Calculated properties

When the Si adatom on Si-terminated MnP-type PdSi(100) (ideal cut) is calculated with DFT (r2SCAN) (remark: not checked against measurements; a lower path may exist; another, rearranged cut of this plane is lower; this ideal face wouldn't be stable in equilibrium), the Vineyard attempt frequency (along [010]) is 5.9 THz and the magnitude of the saddle's imaginary frequency (along [010]) is 3.5 THz.

We ran LAK + Boltzmann transport with a constant mean free path on BaIn2 (space group Imma) (r2SCAN structure, axes a < b < c) (remark: not checked against measurements) and found that its transverse orbital magnetoresistance Δρ/ρ (averaged over three axes, with field times mean free path at 100 T nm) is 4.5 %, its transverse orbital magnetoresistance Δρ/ρ (averaged over three axes, with field times mean free path at 1000 T nm) is 160 %, its longitudinal orbital magnetoresistance Δρ/ρ (averaged over three axes, with field times mean free path at 100 T nm) is 1.9 % and its longitudinal orbital magnetoresistance Δρ/ρ (averaged over three axes, with field times mean free path at 1000 T nm) is 28 %.

When polar orthorhombic (Pca21) ZrO2 with La on 3.12% of the cation sites and Ta on 3.12% of the cation sites (σ = 0, Zr30LaTaO64 SQS (one configuration), homogeneous P reversal through Pbcm, O anions traversing the metal planes) is calculated with r2SCAN+rVV10 (remark: this method missed its lab check; real films switch at far lower fields), the intrinsic coercive field from the path's steepest slope (forward) is 13.8 MV/cm and the intrinsic coercive field from the path's steepest slope (backward) is 14.1 MV/cm.

When the reaction TiCp(NH)Cl* → Ti(HCl)CpN* on N/Ti-terminated TiN(100) is calculated with r2SCAN+rVV10//rev-vdW-DF2 (remark: this method puts whole depositions too far uphill), the reaction energy (each species adsorbed separately) is 6.94 eV.

When substitutional Cl at the O site in a-InGaZnO with In:Ga:Zn = 2:3:1 (at an O site with original bond lengths of 1.84 and 1.85 Å (Ga–O) and 2.16 Å (In–O)) is calculated with HSE06 (relaxed in HSE06) (remark: a learned potential made the glass; not checked against measurements; one site in one model), the reaction energy of filling the O vacancy (negative if favourable) (from ½Cl2, charge 0 when empty and +1 when filled, Fermi level at the conduction band minimum) is -1.80 eV and the reaction energy of filling the O vacancy (negative if favourable) (from ½Cl2, charge +2 when empty and +1 when filled, Fermi level at the conduction band minimum) is -2.30 eV.

We ran PBE0-D3(BJ) on r2SCAN+rVV10 geometries on the reaction Si-O + HF → Si-F + H-O of one molecule with one Si-O bond in BPSG oxide with atomic ratios B/Si = 3/14 and P/Si = 2/14 (simulation cell Si28B6P4O75) (attack at the Si of one SiO4 unit, 1.62 Å bond taken as typical, leaving O shared by 2 Si with a bridging angle of 143°) (remark: the glass is a bond-switching model) and found that its calculated gap of the cell at Γ (before the molecule comes) is 7.73 eV, its calculated gap of the cell at Γ (with the molecule beside it, before it reacts) is 7.80 eV and its calculated gap of the cell at Γ (in the product) is 7.69 eV.

We ran hybrid DFT (HSE06) on lithium at the silicon position in 4H-SiC (space group P6_3mc) (substitutional 2a site bonded to 4 C, mean bond length at the site 1.88 Å, atoms exchanged with the pure elemental phases) (remark: not checked against measurements) and found that its formation energy with Fermi level at valence band top (charge -3) is 10.70 eV.

When the reaction Ru(PhEt)(Et-chd·H)* + H2 → RuH(PhEt)(Et-chd·H)* + H* (with that H on an atom that held the fragment) on methylated amorphous SiO2 (a model of SiOCH), with 2.8 Si-CH3 and 1.4 OH per nm², carrying the product of O-H* + Ru(PhEt)(Et-chd) → O-Ru(PhEt)(Et-chd·H)* (1.45 nm² periodic slab model) is calculated with HSE06-D3(BJ)//r2SCAN+rVV10 (remark: not checked against measurements; a product has no bond to the surface, and might desorb; one patch of a glass that a learned potential made; other bonds change too; the slab may have a lower form), the reaction energy (from the separated reactants to the adsorbed products) is -0.81 eV.